BePt2Ta (#123) by DFT-r2SCAN => mass density 17.59 g/cm³, E_compound − E_competing phases -6 meV atom⁻¹, cohesive energy Ec 6.54 eV/atom, DOS(EF) 0.38 per eV per atom
Gd3ZrO (Pm-3m) by DFT-r2SCAN => mass density 8.14 g/cm³, E_compound − E_competing phases 122 meV atom⁻¹, cohesive energy Ec 5.24 eV/atom, DOS(EF) 0.86 per eV per atom